Computed values

WTe7O24 (space group P-1, triclinic) by r2SCAN => heat of formation -1.09 eV per atom